Computed values

optB88-vdW//rev-vdW-DF2 predicts that the surface reaction CH<sub>3</sub>C(N)CHO_ads → CH<sub>3</sub>C(N)CO_ads + H_ads on single-crystal Cu(111) (remark: not checked against measurements) has a reaction energy with each species adsorbed separately of 0.74 eV.

r2SCAN+rVV10//rev-vdW-DF2 gives the surface reaction CH<sub>3</sub>N_ads → CH<sub>3</sub>_ads + N_ads on single-crystal Mo(111) (remark: not checked against measurements) a reaction energy with each species adsorbed separately of -0.75 eV.

RPBE//r2SCAN+rVV10 gives the etch step F2(g) → F (on the site's neighbour H) + F (on the site's own Si), with the surface's Si-H parted, which frees HF (the first reaction of F2 near the Si-C back bond of (*C)3SiH) on hydrogen-terminated 4H-SiC(0001) with one Si-H bond per top-layer Si atom (0.98 nm² cell) (remark: not checked against measurements; on the hexagonally stacked one of this polytype's two terraces) an energy of the product state with respect to the non-interacting reactants of -6.60 eV.

r2SCAN+rVV10 predicts that the reaction Si-O + H2 → Si-H + H-O of one molecule with one Si-O bond in porous OSG (SiCOH) network of composition Si<sub>27</sub>C<sub>18</sub>O<sub>45</sub>H<sub>54</sub> with three Si atoms for every two methyl groups (at one 1.62 Å bond picked for a low transition state, with the attacked Si bonded to 3 O and 1 C, and the leaving O to 2 Si at an angle of 136° to the bond) (remark: this method missed its lab check on reaction energies; the glass is a bond-switching model) has a product-state energy with the free molecule plus empty glass as the zero of energy (negative = more stable) of 1.30 eV.

optB88-vdW//rev-vdW-DF2 predicts that the surface reaction HCO_ads → CO_ads + H_ads on single-crystal Ru(10-11) (remark: not checked against measurements) has a reaction energy with each species adsorbed separately of -0.60 eV.

r2SCAN+rVV10//rev-vdW-DF2 predicts that CH<sub>2</sub>CN(a) → CH<sub>2</sub>(a) + CN(a) at the Si-terminated NiSi<sub>2</sub>(111) surface (remark: not checked against measurements) has a reaction energy with each species adsorbed separately of 0.68 eV.

rev-vdW-DF2 predicts that CH<sub>3</sub>CH<sub>2</sub>CH* dissociation to CH<sub>3</sub>CH<sub>2</sub>C* and H* on the Mo/N termination of β-Mo<sub>2</sub>N(001) (remark: not checked against measurements) has a reaction energy with each species adsorbed separately of -0.61 eV.

rev-vdW-DF2 predicts that the elementary step CCHCHCHO* + O* → CCHCHCO* + OH* on W(110) (remark: not checked against measurements) has a reaction energy with each species adsorbed separately of 0.62 eV.

rev-vdW-DF2 gives the reaction Ti(HN(CH3)2)Cp(NH)* → TiCp(NH)* + HN(CH3)2* on N/Ti-terminated TiN(100) (remark: this method puts whole depositions too far uphill) a reaction energy with each species adsorbed separately of -0.12 eV.

RPBE//rev-vdW-DF2 gives dissociation of adsorbed O<sub>2</sub> into 2 adsorbed O atoms on Rh(111) at an O precoverage of 11.9 nm⁻² (1.01 nm² cell) (remark: not checked against measurements) a reaction energy with each species adsorbed separately of -1.38 eV.

HSE06-D3(BJ)//r2SCAN+rVV10 gives the reaction SiCl2(g) → SiCl2* (addition to dangling bonds; the Si atom bridges the two sites) at neighbouring atoms of two dimers in one row (bare Ge and bare Ge) on clean Si(001)-2×1 (2.36 nm² cell) (remark: not checked against measurements; a state with two lone dangling bonds may have a lower, spin-polarized form) an overall reaction energy, from the separated reactants to the product of -2.41 eV.

r2SCAN+rVV10 gives the reaction OH* + BuSH → SBu* + H2O (BuSH = butanethiol) on a-HfO<sub>2</sub> with an OH site density of 6.7 sites/nm² (1.19 nm² cell) (remark: not checked against measurements; one patch of a glass that a learned potential made) a reaction energy before product desorption, relative to the separated reactants of -0.65 eV, an overall energy change of reaction from isolated reactants to isolated products of 0.87 eV and an energy of desorption of the volatile product of 1.52 eV.

RPBE//rev-vdW-DF2 predicts that the reaction Al(CH3)* → Al* + CH3* on Al/Sc-terminated Al3Sc(111) (remark: this method puts whole depositions too far uphill) has a reaction energy with each species adsorbed separately of 0.53 eV.

optB88-vdW//rev-vdW-DF2 gives the reaction SiBr3Cl* → SiBr2Cl* + Br* on Si-terminated C54-TiSi2(111) (remark: not checked against measurements) a reaction energy with each species adsorbed separately of -0.92 eV.

RPBE//rev-vdW-DF2 predicts that the reaction HBr* + O* → OH* + Br* on Si-terminated hexagonal MoSi2(10-11) (remark: not checked against measurements; the surface itself rearranges) has a reaction energy with each species adsorbed separately of -0.98 eV.

optB88-vdW//rev-vdW-DF2 predicts that the reaction Co(tmeda)* → Co(CH3N(CH2)CH2CH2N(CH3)CH3)* + H* on Co/Si-terminated CoSi(100) (tmeda: tetramethylethylenediamine) (remark: this method puts whole depositions too far uphill) has a reaction energy with each species adsorbed separately of -0.14 eV.

optB88-vdW//rev-vdW-DF2 gives the reaction Ir(cyclo[CCH2CH2CHCHCH2CH2CH])(MeCp)* → Ir(MeCp)* + cyclo[CCH2CH2CHCHCH2CH2CH]* on Ir(111) precovered with 5.0 O per nm² (1.61 nm² cell) (remark: this method puts whole depositions too far uphill) a reaction energy with each species adsorbed separately of -0.24 eV.

r2SCAN+rVV10 gives the reaction H* + H* → H2(g) (recombinative desorption) at an adatom and the nearest rest atom (N-H and In-H) on H-covered InN(0001)-2×2 with N adatoms (1.30 nm² cell) (remark: not checked against measurements; a structure isn't fully relaxed) a ΔE to the non-interacting products (reaction energy) of 2.67 eV and an energy required to desorb the gaseous product of 0.14 eV.

rev-vdW-DF2//r2SCAN+rVV10 gives the reaction SiH3Me → SiCH5* + H* (SiH3Me = methylsilane) on clean Si(100)-p(2×2) with buckled dimers (1.18 nm² cell) (remark: not checked against measurements) a reaction energy before product desorption, relative to the separated reactants of -1.70 eV.

optB88-vdW//r2SCAN+rVV10 predicts that the reaction OH* + BuSH → SBu* + H2O (BuSH = butanethiol) on beta-Si<sub>3</sub>N<sub>4</sub> (0001) with 6.0 OH and 6.0 NH groups per nm² (1.50 nm² cell) (remark: not checked against measurements; the slab has a lower form) has a reaction energy before product desorption, relative to the separated reactants of 0.18 eV, an overall energy change of reaction from isolated reactants to isolated products of 0.66 eV, a ΔE<sub>r</sub> for non-interacting reactants going to non-interacting products, with the surface annealed of 0.26 eV and an energy of desorption of the volatile product of 0.48 eV.

HSE06-D3(BJ)//r2SCAN+rVV10 gives the reaction [C4H12NSi]* + RuCpEt(CO)2 → [C4H12NSi]Ru(C5H5)Et(CO)* + CO (RuCpEt(CO)2 = dicarbonyl(cyclopentadienyl)(ethyl)ruthenium) at a full inhibitor layer of bis(dimethylamino)dimethylsilane (bound by SiMe2(NMe2)2 + H* → SiC4H12N* + C2H7N; 0.7 per nm²) on methyl-terminated amorphous SiO<sub>2</sub> with residual OH (2.8 Si-CH<sub>3</sub> and 1.4 OH per nm²), a model of SiOCH (1.45 nm² cell) (remark: not checked against measurements; one patch of a glass that a learned potential made; the slab may have a lower form) a reaction energy before product desorption, relative to the separated reactants of 1.19 eV and an overall energy change of reaction from isolated reactants to isolated products of 1.20 eV.

r2SCAN+rVV10//rev-vdW-DF2 predicts that splitting of molecularly adsorbed O<sub>2</sub> into 2 O adatoms on Ni/Si-terminated NiSi(111) (remark: not checked against measurements) has a reaction energy with each species adsorbed separately of -4.63 eV.

rev-vdW-DF2 on r2SCAN+rVV10 geometries gives the reaction Si-F + HF → Si-F + HF of one molecule with one Si-F bond in FSG dielectric (SiOF) with [F] = 7 at.% (Si<sub>36</sub>F<sub>8</sub>O<sub>68</sub>) (lowest found in a search over such bonds) (remark: the same calculation in r2SCAN+rVV10 missed its lab check on reaction energies; the glass is a bond-switching model; an exchange, so it measures only a rearrangement of the glass) an energy change on reaction (starting from the free gas and the empty glass, by-product lost to the gas phase, negative if energetically favoured) of 0.00 eV.

rev-vdW-DF2 gives the CH<sub>3</sub>C(CH)OH* → CH<sub>3</sub>C(CH)O* + H* step on the Si-terminated RhSi(011) slab (MnP prototype, axes b < a < c) (remark: not checked against measurements) a reaction energy with each species adsorbed separately of -0.85 eV.

rev-vdW-DF2 gives the reaction Al(CH3)Br2* → Al(CH3)Br* + Br* on Al-terminated Al3Ti(110) (remark: this method puts whole depositions too far uphill) a reaction energy with each species adsorbed separately of 0.13 eV.

optB88-vdW//rev-vdW-DF2 gives the reaction star-C4* → CCC* + C* on Al/Co-terminated CoAl(110) (star-C4: three bare carbon atoms around a fourth) (remark: not checked against measurements; the program warned about an electronic state) a reaction energy with each species adsorbed separately of -1.24 eV.

PBE0-D3(BJ) on r2SCAN+rVV10 geometries predicts that the reaction Si-C + HCl → Si-Cl + H-C of one molecule with one Si-C bond in carbon-bridged OSG (SiCOH) with bridging CH<sub>2</sub>:O = 1:3 (model Si<sub>32</sub>C<sub>16</sub>O<sub>48</sub>H<sub>32</sub>) (at one 1.87 Å bond picked for a low transition state, with the attacked Si bonded to 2 O and 2 C, and the leaving C to 2 H and 2 Si at angles of 109°, 110° and 111° to the bond) (remark: the same calculation in r2SCAN+rVV10 missed its lab check on reaction energies; the glass is a bond-switching model) has a product-state energy with the free molecule plus empty glass as the zero of energy (negative = more stable) of -0.06 eV.

RPBE//rev-vdW-DF2 predicts that ligand dissociation over Si-terminated Mo<sub>5</sub>Si<sub>3</sub>(110) (*Mo((CH<sub>3</sub>)<sub>3</sub>CN) → *Mo + *(CH<sub>3</sub>)<sub>3</sub>CN) (remark: this method puts whole depositions too far uphill) has a reaction energy with each species adsorbed separately of 0.42 eV.